RbAs2Se4 (space group P-1) | r2SCAN+rVV10 | shortest As–Se bond length: 2.38 Å | shortest Se–Se bond length: 2.41 Å | shortest Rb–Se bond length: 3.41 Å